Relaxed structures from a DFT study of these cases:
- H2O adsorbed on a full inhibitor layer of octylphosphonic acid (bound by OctPO3H2 → PC8H18O3* + ½ H2; 5.4 per nm²) on bare W(110)
- the reaction C8H18O3P* + H2O → OctPO3H2 + OH* at a full inhibitor layer of octylphosphonic acid (bound by OctPO3H2 → PC8H18O3* + ½ H2; 5.4 per nm²) on bare W(110)

They can include metastable forms and reference structures, such as a clean host or a free molecule. Learned potentials proposed many of the starting structures, and made any amorphous part.

A slab (C64H144O24P8W84), relaxed in r2SCAN+rVV10 with the first 42 atoms held:
324
Lattice="12.9382 0 0 -5.9863 11.47 0 0 0 37.5" pbc="T T F"
W 3.862 0.273 6
W 11.586 0.819 6
W 6.373 1.365 6
W 1.159 1.912 6
W 8.883 2.458 6
W 3.669 3.004 6
W -1.545 3.55 6
W 6.179 4.096 6
W 0.965 4.643 6
W 8.69 5.189 6
W 3.476 5.735 6
W -1.738 6.281 6
W 5.986 6.827 6
W 0.772 7.374 6
W 8.497 7.92 6
W 3.283 8.466 6
W -1.931 9.012 6
W 5.793 9.558 6
W 0.579 10.104 6
W -4.635 10.651 6
W 3.09 11.197 6
W 0 0 8.235
W 7.724 0.546 8.235
W 2.51 1.092 8.235
W 10.235 1.639 8.235
W 5.021 2.185 8.235
W -0.193 2.731 8.235
W 7.531 3.277 8.235
W 2.317 3.823 8.235
W 10.042 4.37 8.235
W 4.828 4.916 8.235
W -0.386 5.462 8.235
W 7.338 6.008 8.235
W 2.124 6.554 8.235
W -3.09 7.101 8.235
W 4.635 7.647 8.235
W -0.579 8.193 8.235
W 7.145 8.739 8.235
W 1.931 9.285 8.235
W -3.283 9.832 8.235
W 4.441 10.378 8.235
W -0.772 10.924 8.235
W 3.854 0.264 10.482
W 11.593 0.825 10.47
W 6.366 1.359 10.475
W 1.159 1.911 10.488
W 8.882 2.457 10.463
W 3.665 2.999 10.454
W -1.545 3.552 10.453
W 6.18 4.092 10.456
W 0.967 4.645 10.458
W 8.687 5.19 10.468
W 3.473 5.75 10.473
W -1.743 6.288 10.47
W 5.983 6.82 10.462
W 0.783 7.374 10.473
W 8.491 7.922 10.467
W 3.29 8.47 10.466
W -1.938 9.009 10.481
W 5.796 9.563 10.472
W 0.569 10.095 10.462
W -4.618 10.669 10.469
W 3.091 11.192 10.46
W 7.702 0.532 12.622
W 10.222 1.66 12.612
W 2.346 3.88 12.638
W 10.057 4.355 12.64
W 4.84 4.887 12.597
W -0.379 5.466 12.601
W 7.15 8.742 12.556
W 1.931 9.283 12.626
W 12.925 0.006 12.694
W 2.486 1.114 12.7
W 5.047 2.163 12.683
W -0.179 2.741 12.692
W 7.555 3.279 12.659
W 7.329 6.017 12.699
W 2.136 6.592 12.692
W -3.102 7.064 12.683
W 4.673 7.642 12.679
W -0.574 8.191 12.67
W -3.321 9.832 12.736
W 4.433 10.384 12.686
W -0.81 10.866 12.678
O 12.814 0.013 14.797
O 5.315 2.007 14.753
O 0.069 2.835 14.79
O 7.732 3.232 14.759
O 2.37 3.958 14.79
O -2.946 6.851 14.792
O -0.693 7.955 14.843
O 1.991 9.431 14.833
O -3.626 9.595 14.843
O 4.418 10.607 14.819
O -0.709 10.955 14.838
O 7.517 0.504 14.913
O 2.27 1.447 14.867
O 9.885 1.753 14.925
O 10.105 4.197 14.917
O 4.827 4.873 14.885
O -0.631 5.496 14.879
O 7.078 5.999 14.885
O 4.934 7.438 14.869
H 9.282 0.983 15.04
H -1.08 4.634 15.059
H 3.862 4.704 15.103
H 1.825 10.403 15.073
O 2.188 6.973 15.185
P 6.019 0.766 15.289
P 1.533 2.756 15.264
P 9.124 3.135 15.337
P 5.654 6.167 15.347
P -1.533 6.771 15.313
H 5.756 8.623 15.458
P 5.739 10.773 15.565
H 2.174 0.483 15.873
P 2.045 8.262 15.918
H -1.315 10.166 15.885
O 6.236 9.334 15.99
H -0.01 8.436 16.092
P -3.373 9.868 16.294
O -1.852 9.739 16.649
O -3.826 11.298 16.694
O 0.741 8.475 16.765
H 11.573 1.245 16.856
H 4.232 8.551 16.859
C 1.419 2.865 17.05
C 11.44 0.19 17.112
C 5.868 0.952 17.07
C 8.84 2.952 17.102
C 5.508 6.26 17.138
C -1.632 6.66 17.104
H 8.64 1.882 17.228
H 0.984 3.857 17.211
C 3.218 8.754 17.182
H 3.111 9.844 17.203
H 4.794 0.849 17.253
H 6.103 2.004 17.263
H 7.886 3.451 17.275
H -2.597 6.179 17.286
H 4.43 6.185 17.324
H -3.981 7.767 17.261
H 10.386 0.061 17.384
H 0.674 2.135 17.38
H 3.523 3.264 17.409
H 5.785 7.293 17.375
H -1.74 7.696 17.422
H 0.449 6.176 17.536
C -4.127 8.811 17.541
H 7.741 9 17.529
H 0.42 10.468 17.824
H 7.715 0.169 17.895
H 2.98 1.663 17.89
C 2.693 2.716 17.872
H 10.855 3.062 17.915
H 6.001 4.29 17.907
H 7.34 5.444 17.925
C 6.631 0.047 18.028
H -0.696 4.918 17.982
C -0.544 6 17.955
H -5.536 11.36 17.959
C 9.844 3.409 18.149
C 6.262 5.339 18.091
H 9.885 4.501 18.166
C 6.361 11.256 18.269
H 6.21 10.197 18.497
H 3.046 7.121 18.61
C 2.938 8.212 18.584
H -2.416 9.044 18.841
H 1.902 8.423 18.859
C -3.5 9.174 18.894
H -3.653 10.246 19.063
H -0.752 1.67 19.298
C 2.455 3.208 19.293
H 2.401 4.304 19.294
H -0.455 7.659 19.302
H 4.914 8.647 19.327
C -0.636 6.577 19.367
C 6.245 0.387 19.461
C 12.119 0.6 19.531
H 9.485 1.805 19.532
C 9.406 2.899 19.518
C 5.907 5.741 19.524
H 3.758 9.942 19.544
H 5.164 0.227 19.57
H 6.407 1.461 19.634
H 1.464 2.866 19.624
H 8.34 3.118 19.645
H 6.046 6.826 19.609
C 3.872 8.851 19.603
H 4.834 5.565 19.683
H -1.671 6.469 19.721
H 11.101 0.433 19.907
H 4.491 3.034 19.99
H 9.094 7.349 20.017
H 1.34 6.163 20.122
C -3.995 8.431 20.13
H 1.195 0.48 20.275
C 3.483 2.744 20.312
H 7.865 8.584 20.271
H 3.482 1.647 20.352
H 0.175 4.892 20.448
C 0.298 5.982 20.409
H 0.826 9.995 20.385
H 7.767 5.23 20.482
C 0.984 11.071 20.54
H 2.067 11.24 20.459
C 0.178 0.258 20.626
H -1.692 3.308 20.568
C 10.171 3.48 20.697
H 6.518 4.006 20.674
H 10.04 4.571 20.719
C 6.693 5.09 20.654
H 7.102 10.647 20.815
C 3.632 8.399 21.034
H 3.804 7.318 21.112
H -2.153 8.761 21.18
H 2.579 8.56 21.298
C -3.221 8.959 21.338
H -3.32 10.054 21.346
C 3.193 3.307 21.694
H 3.248 4.403 21.655
H 0.114 7.665 21.736
H -0.005 2.08 21.753
C 0.042 6.569 21.792
H 5.573 8.99 21.752
C -0.088 0.998 21.925
H 6.45 6.793 21.931
C 0.511 11.468 21.931
H 6.606 1.085 22.044
H 9.855 1.797 21.995
C 9.712 2.886 22.022
H 2.152 3.076 21.959
C 6.314 5.705 21.998
C 4.52 9.129 22.033
H 4.333 10.21 21.956
H -0.565 11.263 22.015
H 8.631 3.04 22.128
H -0.995 6.353 22.085
H 11.813 0.82 22.234
H 5.242 5.547 22.176
H 5.152 2.999 22.532
H 2.014 6.355 22.636
C -3.623 8.441 22.71
H 1.879 0.777 22.777
C 4.107 2.794 22.795
H -3.446 7.359 22.777
H 4.026 1.702 22.867
H 0.971 4.97 22.9
C 0.983 6.067 22.879
H 8.235 8.584 22.855
H 8.173 5.328 23.014
H 1.142 9.69 22.969
H 2.319 10.991 22.994
C 0.835 0.589 23.061
H -1.43 3.326 23.125
C 1.244 10.779 23.07
C 10.426 3.457 23.238
C 7.099 5.192 23.197
H -5.235 10.976 23.215
H 6.945 4.112 23.313
H 10.26 4.543 23.285
C 4.323 8.68 23.474
H 4.542 7.608 23.551
H -1.789 9.019 23.682
H -3.03 10.255 23.667
H 3.268 8.795 23.754
C -2.868 9.182 23.814
C 3.788 3.42 24.145
H 3.872 4.509 24.06
H 0.658 2.387 24.219
H 0.53 7.695 24.2
H 6.244 9.364 24.152
C 0.608 6.602 24.253
C 0.523 1.308 24.364
H 2.738 3.223 24.388
H 6.899 6.98 24.355
H 4.949 10.516 24.398
C 0.743 11.211 24.441
H 6.81 0.832 24.519
H 10.12 1.737 24.487
C 9.972 2.823 24.547
C 6.717 5.907 24.487
H -0.395 6.242 24.5
C 5.194 9.447 24.461
H -0.326 10.98 24.522
H -0.538 1.168 24.6
H 5.638 5.801 24.649
H 8.891 2.972 24.66
H 5.731 3.079 25.034
H -2.69 6.718 25.01
H 2.584 6.581 25.15
C -3.269 8.798 25.238
H 2.436 0.905 25.301
C 4.677 2.916 25.27
H -4.359 8.68 25.286
H 4.545 1.842 25.426
C 1.577 6.21 25.358
C 1.37 0.825 25.531
H 1.638 5.124 25.459
H 1.437 9.469 25.535
H 2.564 10.825 25.545
H 8.544 5.47 25.56
C 1.505 10.56 25.586
H -1.162 3.207 25.687
C 7.467 5.41 25.713
C -2.581 7.533 25.73
H -4.827 11.245 25.749
C 10.7 3.378 25.763
H 7.225 4.369 25.936
H 10.547 4.456 25.853
H -1.512 7.709 25.862
C 5.045 8.964 25.897
H -3.024 9.619 25.919
H 5.333 7.914 25.986
H 4.463 3.422 26.214
H 4.01 9.05 26.235
H 1.265 6.614 26.324
H 1.179 1.401 26.438
H 7.224 6.003 26.598
H 5.67 9.541 26.583
H 1.12 10.872 26.559
H 10.351 2.917 26.689
H -2.987 7.191 26.684

A slab (C56H127O22P7W84), relaxed in r2SCAN+rVV10 with the first 42 atoms held:
296
Lattice="12.9382 0 0 -5.9863 11.47 0 0 0 37.5" pbc="T T F"
W 3.862 0.273 6
W 11.586 0.819 6
W 6.373 1.366 6
W 1.159 1.912 6
W 8.883 2.458 6
W 3.669 3.004 6
W -1.545 3.55 6
W 6.18 4.096 6
W 0.966 4.643 6
W 8.69 5.189 6
W 3.476 5.735 6
W -1.738 6.281 6
W 5.986 6.827 6
W 0.772 7.374 6
W 8.497 7.92 6
W 3.283 8.466 6
W -1.931 9.012 6
W 5.793 9.558 6
W 0.579 10.104 6
W -4.635 10.651 6
W 3.09 11.197 6
W 0 0 8.235
W 7.724 0.546 8.235
W 2.51 1.092 8.235
W 10.235 1.639 8.235
W 5.021 2.185 8.235
W -0.193 2.731 8.235
W 7.531 3.277 8.235
W 2.317 3.823 8.235
W 10.042 4.37 8.235
W 4.828 4.916 8.235
W -0.386 5.462 8.235
W 7.338 6.008 8.235
W 2.124 6.554 8.235
W -3.09 7.1 8.235
W 4.635 7.647 8.235
W -0.579 8.193 8.235
W 7.145 8.739 8.235
W 1.931 9.285 8.235
W -3.283 9.832 8.235
W 4.442 10.378 8.235
W -0.772 10.924 8.235
W 3.861 0.267 10.486
W 11.584 0.823 10.485
W 6.366 1.371 10.487
W 1.156 1.909 10.5
W 8.877 2.459 10.477
W 3.661 2.987 10.46
W -1.548 3.55 10.455
W 6.168 4.09 10.462
W 0.971 4.639 10.464
W 8.675 5.189 10.475
W 3.471 5.716 10.45
W -1.735 6.283 10.457
W 5.991 6.836 10.459
W 0.779 7.367 10.463
W 8.502 7.935 10.467
W 3.291 8.466 10.46
W -1.93 9.016 10.473
W 5.803 9.587 10.455
W 0.577 10.104 10.459
W -4.622 10.662 10.478
W 3.091 11.2 10.455
W 4.622 7.641 12.545
W 7.711 0.546 12.635
W 10.21 1.653 12.626
W 10.051 4.352 12.638
W 4.833 4.937 12.584
W -0.377 5.455 12.593
W -3.034 7.066 12.611
W 7.169 8.728 12.608
W 1.934 9.291 12.6
W 2.484 1.1 12.709
W 5.049 2.198 12.711
W -0.192 2.722 12.7
W 7.54 3.334 12.706
W 2.359 3.884 12.688
W 7.277 6.042 12.662
W 2.135 6.572 12.708
W -0.554 8.195 12.662
W -3.296 9.831 12.743
W 4.439 10.363 12.694
W -0.8 10.871 12.675
W 6.94 11.431 12.722
O 7.305 7.455 14.406
O 5.321 2.009 14.803
O 0.026 2.757 14.801
O 7.726 3.335 14.796
O 2.302 3.887 14.776
O -0.634 5.496 14.84
O -2.922 6.883 14.769
H 8.212 7.495 14.755
O 2.014 9.305 14.842
O 4.435 10.505 14.826
O -0.681 10.955 14.832
O 6.826 11.373 14.814
O 7.536 0.522 14.856
O 2.233 1.376 14.855
O 10.126 4.225 14.903
O 2.048 6.811 14.871
O -0.633 7.963 14.877
O -3.539 9.58 14.866
H -1.103 4.645 15.032
H 9.044 1.11 15.131
O 9.778 1.788 15.126
H 1.963 10.242 15.166
P 6.049 0.765 15.288
P 1.497 2.689 15.271
P -1.505 6.787 15.293
H 6.603 8.537 15.33
P 9.111 3.229 15.404
P 5.758 10.617 15.582
P 2.152 8.004 15.756
H 2.179 0.428 15.899
H -1.238 10.136 15.889
H 4.462 7.906 16.03
O 6.284 9.201 16.026
H 0.179 8.293 16.296
P -3.287 9.845 16.323
C 3.627 7.977 16.727
O -1.762 9.726 16.674
O -3.786 11.254 16.732
O 1.015 8.178 16.829
H 11.627 1.024 16.971
C 6.046 0.792 17.089
C 1.459 2.701 17.067
H 3.591 5.859 17.116
C -1.6 6.585 17.08
C 8.739 3.323 17.16
H -3.875 7.711 17.212
H 1.117 10.397 17.178
C 5.436 11.436 17.16
H 3.377 1.764 17.298
H 8.088 2.453 17.297
H 8.073 4.189 17.254
H -2.594 6.172 17.27
H 3.725 8.927 17.262
H 5.052 0.456 17.395
H 6.135 1.832 17.418
H 0.812 1.869 17.364
H 0.954 3.622 17.364
H 0.444 5.905 17.375
H 4.36 11.358 17.352
H 8.107 0.315 17.531
H -1.593 7.592 17.498
C -4.027 8.743 17.529
H 7.838 8.918 17.53
H 3.4 3.484 17.603
H -0.778 4.671 17.607
C 3.626 6.788 17.695
C 1.125 11.356 17.699
C 2.814 2.573 17.762
C -0.553 5.727 17.782
H 10.661 2.725 17.999
H 5.762 6.773 18.003
H -5.637 10.953 18.108
C 9.788 3.33 18.266
H 2.721 6.814 18.314
C 6.236 10.911 18.348
H 10.151 4.348 18.429
H 5.992 9.854 18.506
C 4.847 6.803 18.607
H -2.323 8.925 18.855
C -3.411 9.023 18.904
H 4.912 4.698 19.074
H 1.992 9.193 19.11
H 4.87 7.754 19.156
H -3.595 10.073 19.163
C 0.938 11.059 19.179
C 2.652 2.286 19.255
C -0.565 6.025 19.277
H -0.048 10.601 19.327
H 4.067 0.687 19.443
H 1.808 1.596 19.39
H 9.014 1.715 19.445
H -0.28 7.076 19.426
H -0.625 1.245 19.525
H 3.006 10.566 19.518
C 11.989 0.202 19.645
C 9.166 2.796 19.556
C 4.832 5.654 19.607
H 4.766 2.272 19.715
H 8.162 3.226 19.673
H 1.386 5.258 19.732
H -1.591 5.935 19.662
C 2.018 10.119 19.698
H 6.922 0.52 19.76
H 2.381 3.203 19.788
H 9.175 7.083 19.784
H 10.916 0.24 19.879
C 3.875 1.66 19.91
H 0.102 4.078 19.894
C -3.921 8.141 20.034
C 0.355 5.129 20.086
H 3.855 5.635 20.111
H 6.911 5.705 20.194
H 7.935 8.271 20.159
H -5.115 10.98 20.552
H 11.016 2.809 20.675
C 5.921 5.749 20.667
C 9.961 3.069 20.823
C 6.756 11.033 20.805
H 6.423 9.992 20.918
H 9.94 4.146 21.041
H 2.939 7.901 21.08
H 5.862 6.734 21.15
H -2.121 8.3 21.196
C 1.888 9.778 21.175
H 5.943 3.679 21.276
C -3.196 8.486 21.329
C 3.701 1.472 21.411
H 0.905 9.324 21.359
H 3.963 9.277 21.451
H -3.291 9.566 21.506
H 2.749 0.952 21.595
C 0.295 5.393 21.585
H -1.073 11.174 21.592
C 5.808 4.668 21.733
C 2.979 8.834 21.661
H 9.549 1.218 21.827
H 0.489 6.458 21.777
H 1.909 10.701 21.77
H 5.786 1.195 21.882
H 3.603 2.452 21.895
H -0.723 5.198 21.949
H -0.031 1.33 22.016
C 9.412 2.292 22.013
H 2.308 4.802 22.045
C 12.58 0.288 22.131
C 4.828 0.69 22.069
H 8.326 2.444 22.076
H 1.151 3.49 22.114
H 4.786 4.67 22.136
H 11.517 0.33 22.396
C 1.289 4.549 22.37
H 9.379 6.665 22.416
H 7.815 4.744 22.494
C -3.685 7.744 22.563
H 8.175 7.913 22.685
C 6.793 4.836 22.881
H -4.502 11.084 23.014
H 3.914 6.603 23.051
C 2.883 8.506 23.145
H 11.145 2.63 23.247
C 10.051 2.67 23.34
H 6.712 5.855 23.278
C -5.568 11.114 23.272
H 4.963 7.967 23.435
H 1.895 8.078 23.354
H 7.058 10.067 23.384
C 4.638 0.506 23.567
H 6.602 2.807 23.623
H 9.809 3.715 23.57
C 3.969 7.544 23.606
H 3.669 0.026 23.743
H -1.893 7.939 23.74
H 2.936 9.436 23.723
C -2.957 8.201 23.823
H -0.197 10.15 23.758
C 1.188 4.715 23.88
H -2.997 9.295 23.867
H 4.578 1.489 24.05
C 6.562 3.832 24.001
H 6.72 0.146 24.059
H 1.243 5.78 24.134
H 0.2 4.372 24.214
C -0.244 11.147 24.207
H 9.944 0.755 24.306
H 3.267 4.341 24.344
H 2.266 2.893 24.363
H 0.486 1.43 24.46
H 8.52 1.745 24.53
C 9.613 1.783 24.498
H 5.577 3.974 24.451
H 9.019 5.602 24.477
C 0.239 0.37 24.598
C 2.282 3.956 24.619
H 3.883 7.309 24.669
H 7.307 3.925 24.794
H 12.119 0.343 24.878
C -3.517 7.634 25.124
H -2.307 5.832 25.154
H 8.358 7.895 25.196
C 9.582 6.126 25.251
H -0.397 11.024 25.281
H -3.841 11.311 25.49
H 2.18 4.041 25.703
C -4.907 11.258 25.726
C 10.145 2.266 25.84
H 11.235 2.345 25.825
H -5.154 10.208 25.895
H -3.024 8.126 25.968
H 9.75 3.256 26.077
H 9.223 5.767 26.218
H 0.92 0.324 26.663
H 9.87 1.591 26.653
